Computed values

| Compound | Symmetry | Method | Effective e_33 along the optimum direction [C m⁻²] | Maximum d_33 over all directions [pC/N] | max. piezo charge constant d (shear mode) [pC/N] | Hydrostatic d coefficient magnitude [pC/N] | Highest longitudinal piezoelectric coefficient g [mV m/N] | max. coupling kt² [%] |
|---|---|---|---|---|---|---|---|---|
| Ba3B6O11(OH)2 | Pc | r2SCAN meta-GGA | 0.29 | 2.7 | 6.4 | 2.0 | 33.0 | 0.6 |
| WMo3S8 | P-6m2 | r2SCAN+rVV10 and r2SCAN | 0.04 | 0.2 | 0.5 | 0.0 | 1.9 | 0.0 |
| AgGaAl4S8 | P-42m | r2SCAN meta-GGA | 0.16 | 3.0 | 6.2 | 0.0 | 45.4 | 0.5 |
| AlVMoO6 | P4_2nm | r2SCAN+U and HSE06 | 0.79 | 2.0 | 1.5 | 1.8 | 5.3 | 0.4 |
| LaAlTe2 | Pm | r2SCAN+rVV10 and r2SCAN | 0.60 | 12.3 | 17.4 | 3.2 | 63.7 | 2.4 |
| B3 BeS | - | r2SCAN meta-GGA | 0.28 | 1.6 | 2.7 | 0.0 | 25.0 | 0.6 |
| ZnS | P3m1 | r2SCAN meta-GGA | 0.16 | 1.6 | 2.8 | 0.2 | 21.3 | 0.2 |
| Mn2FeWO6 | P1 | r2SCAN+U and HSE06 | 1.46 | 9.9 | 19.6 | 7.5 | 46.3 | 3.9 |